Calculated properties

splitting of CCHC(CC)CHCHCC* into co-products CCHCCHCHCC* and C2* on the (0001) face of ruthenium
functional: harmonic transition-state theory on optB88-vdW//rev-vdW-DF2
remark: the same calculation in rev-vdW-DF2 missed its lab check on barriers
log10 k<sub>f</sub>(200 °C) in s⁻¹: 0.6
log10 k<sub>f</sub>(300 °C) in s⁻¹: 2.9
log10 k<sub>f</sub>(400 °C) in s⁻¹: 4.4
log10 of the reverse rate constant in s⁻¹ at 300 °C, per site at unit coverages: 3.6

elementary step CH<sub>2</sub>CHCCH* + * → CH<sub>2</sub>CHCC* + H* on Mo(110)
functional: harmonic transition-state theory on optB88-vdW//rev-vdW-DF2
remark: the same calculation in rev-vdW-DF2 missed its lab check on barriers
log10 k<sub>f</sub>(200 °C) in s⁻¹: 2.2
log10 k<sub>f</sub>(300 °C) in s⁻¹: 4.2
log10 k<sub>f</sub>(400 °C) in s⁻¹: 5.6
log10 of the reverse rate constant in s⁻¹ at 300 °C, per site at unit coverages: 3.2
log10 of the reaction probability per gas-surface collision at 300 °C: 0.0

the reaction Rh(CH2CHCH2)3* → Rh(CH2CHCH2)2(CH2CHCH)* + H* on Rh(111) precovered with 5.1 H per nm², 1.57 nm² cell
functional: harmonic transition-state theory on RPBE//rev-vdW-DF2
remark: may be too fast, as any rise to the separated fragments isn't counted; the reactant is unbound in this method, so this means little
log10 k<sub>f</sub>(200 °C) in s⁻¹: 5.5
log10 k<sub>f</sub>(300 °C) in s⁻¹: 6.7
log10 k<sub>f</sub>(400 °C) in s⁻¹: 7.6

dissociation of adsorbed CH<sub>2</sub>C(CH<sub>2</sub>)N into adsorbed CH<sub>2</sub>CN and CH<sub>2</sub> on the Si-terminated NiSi<sub>2</sub>(111) surface
functional: harmonic transition-state theory on RPBE//rev-vdW-DF2
log10 k<sub>f</sub>(200 °C) in s⁻¹: -6.2
log10 k<sub>f</sub>(300 °C) in s⁻¹: -2.7
log10 k<sub>f</sub>(400 °C) in s⁻¹: -0.3
log10 of the reverse rate constant in s⁻¹ at 300 °C, per site at unit coverages: 5.0

the reaction Ti(NH3)F2* → Ti(NH2)F2* + H* on N/Ti-terminated TiN(100)
functional: harmonic transition-state theory on rev-vdW-DF2
remark: this method missed its lab check on barriers; the barrier may be too low, as DFT didn't follow the whole path
log10 k<sub>f</sub>(200 °C) in s⁻¹: 6.8
log10 k<sub>f</sub>(300 °C) in s⁻¹: 7.8
log10 k<sub>f</sub>(400 °C) in s⁻¹: 8.4
log10 of the reverse rate constant in s⁻¹ at 300 °C, per site at unit coverages: 6.4

elementary step SiHF<sub>2</sub>* → SiHF* + F* over the silicon-terminated (021) facet of C49-phase TiSi<sub>2</sub> (axis convention a < c < b)
functional: harmonic transition-state theory on RPBE//rev-vdW-DF2
log10 k<sub>f</sub>(200 °C) in s⁻¹: 5.4
log10 k<sub>f</sub>(300 °C) in s⁻¹: 6.7
log10 k<sub>f</sub>(400 °C) in s⁻¹: 7.6
log10 of the reverse rate constant in s⁻¹ at 300 °C, per site at unit coverages: 7.5

splitting of Ir(CH<sub>2</sub>CHCH<sub>2</sub>)(CO)* into co-products Ir(CH<sub>2</sub>CHCH<sub>2</sub>)* and CO* on the (211) face of iridium
functional: harmonic transition-state theory on rev-vdW-DF2
remark: this method missed its lab check on barriers
log10 k<sub>f</sub>(200 °C) in s⁻¹: 5.6
log10 k<sub>f</sub>(300 °C) in s⁻¹: 6.8
log10 k<sub>f</sub>(400 °C) in s⁻¹: 7.6
log10 of the reverse rate constant in s⁻¹ at 300 °C, per site at unit coverages: 4.9

CCCHCCHO* + O* → CCCHCCO* + OH* step on the (111) surface of Cu
functional: harmonic transition-state theory on rev-vdW-DF2
remark: this method missed its lab check on barriers
log10(k<sub>f</sub>/s⁻¹) at 200 °C, per site at unit coverages: 2.1
log10(k<sub>f</sub>/s⁻¹) at 300 °C, per site at unit coverages: 4.2
log10(k<sub>f</sub>/s⁻¹) at 400 °C, per site at unit coverages: 5.6
log10 of the reverse rate constant in s⁻¹ at 300 °C, per site at unit coverages: 2.6

reaction cyclo[CH(SiH<sub>3</sub>)CHCHCHCH]* → (Cp)* + SiH<sub>3</sub>* on Si-terminated Mo<sub>3</sub>Si(110)
functional: harmonic transition-state theory on RPBE//rev-vdW-DF2
log10 k<sub>f</sub>(200 °C) in s⁻¹: 10.3
log10 k<sub>f</sub>(300 °C) in s⁻¹: 10.9
log10 k<sub>f</sub>(400 °C) in s⁻¹: 11.4
log10 of the reverse rate constant in s⁻¹ at 300 °C, per site at unit coverages: 8.8
log10 of the reaction probability per gas-surface collision at 300 °C: -2.8

copper–ligand bond scission Cu(CF<sub>3</sub>C(O)CC(CF<sub>3</sub>)O)* → Cu* + CF<sub>3</sub>C(O)CC(CF<sub>3</sub>)O* on Al-terminated θ-CuAl<sub>2</sub>(001)
functional: harmonic transition-state theory on optB88-vdW//rev-vdW-DF2
remark: the same calculation in rev-vdW-DF2 missed its lab check on barriers
log10 k<sub>f</sub>(200 °C) in s⁻¹: 7.7
log10 k<sub>f</sub>(300 °C) in s⁻¹: 8.5
log10 k<sub>f</sub>(400 °C) in s⁻¹: 9.1

the reaction W((CH3)3CN)* → W(CH3C(CH2)(CH3)N)* + H* on W(110)
functional: harmonic transition-state theory on optB88-vdW//rev-vdW-DF2
remark: the same calculation in rev-vdW-DF2 missed its lab check on barriers; a bond is so stretched that an adsorbate may be little more than its pieces; a ligand is bound by another atom than usual; the barrier may be far too high, as the path may not begin at the reactant's lowest pose
log10 k<sub>f</sub>(200 °C) in s⁻¹: 0.0
log10 k<sub>f</sub>(300 °C) in s⁻¹: 2.2
log10 k<sub>f</sub>(400 °C) in s⁻¹: 3.9

reaction Ti(CH3NCH2)(N(CH3)2)Cl2* → Ti(N(CH3)2)Cl2* + CH3NCH2* on Al-terminated γ-TiAl(110)
functional: harmonic transition-state theory on optB88-vdW//rev-vdW-DF2
remark: the same calculation in rev-vdW-DF2 missed its lab check on barriers
log10 k<sub>f</sub>(200 °C) in s⁻¹: 7.4
log10 k<sub>f</sub>(300 °C) in s⁻¹: 8.5
log10 k<sub>f</sub>(400 °C) in s⁻¹: 9.3
log10 of the reverse rate constant in s⁻¹ at 300 °C, per site at unit coverages: 8.6

the reaction CH3NH2* → CH3NH* + H* on Si-terminated HfSi(210) (axes b < c < a)
functional: harmonic transition-state theory on RPBE//rev-vdW-DF2
log10 k<sub>f</sub>(200 °C) in s⁻¹: 1.7
log10 k<sub>f</sub>(300 °C) in s⁻¹: 3.6
log10 k<sub>f</sub>(400 °C) in s⁻¹: 5.0
log10 of the reverse rate constant in s⁻¹ at 300 °C, per site at unit coverages: 8.4
log10 of the reaction probability per gas-surface collision at 300 °C: -5.5

the reaction NH3* + Cl* → NH2* + HCl* on Co/Si-terminated CoSi2(110)
functional: harmonic transition-state theory on optB88-vdW//rev-vdW-DF2
remark: the same calculation in rev-vdW-DF2 missed its lab check on barriers
log10(k<sub>f</sub>/s⁻¹) at 200 °C, per site at unit coverages: 0.9
log10(k<sub>f</sub>/s⁻¹) at 300 °C, per site at unit coverages: 2.9
log10(k<sub>f</sub>/s⁻¹) at 400 °C, per site at unit coverages: 4.3
log10 of the reverse rate constant in s⁻¹ at 300 °C, per site at unit coverages: 8.7

H loss from cyclic C(CH<sub>2</sub>CH<sub>3</sub>)CH<sub>2</sub>CH<sub>2</sub>CH<sub>2</sub>CH* to cyclic C(CH<sub>2</sub>CH<sub>3</sub>)CH<sub>2</sub>CH<sub>2</sub>CHCH* and adsorbed H on Al-terminated RuAl(100)
functional: harmonic transition-state theory on r2SCAN+rVV10//rev-vdW-DF2
remark: the same calculation in rev-vdW-DF2 missed its lab check on barriers
log10 k<sub>f</sub>(200 °C) in s⁻¹: 4.0
log10 k<sub>f</sub>(300 °C) in s⁻¹: 5.6
log10 k<sub>f</sub>(400 °C) in s⁻¹: 6.8
log10 of the reverse rate constant in s⁻¹ at 300 °C, per site at unit coverages: 5.8
log10 of the reaction probability per gas-surface collision at 300 °C: -5.5

CH<sub>3</sub>C(CH<sub>2</sub>)CH<sub>3</sub>* → CH<sub>3</sub>C(CH<sub>2</sub>)CH<sub>2</sub>* + H* on Al/Rh-terminated RhAl(110)
functional: harmonic transition-state theory on rev-vdW-DF2
remark: this method missed its lab check on barriers
log10 k<sub>f</sub>(200 °C) in s⁻¹: 6.8
log10 k<sub>f</sub>(300 °C) in s⁻¹: 8.0
log10 k<sub>f</sub>(400 °C) in s⁻¹: 8.8
log10 of the reverse rate constant in s⁻¹ at 300 °C, per site at unit coverages: 6.0
log10 of the reaction probability per gas-surface collision at 300 °C: -1.7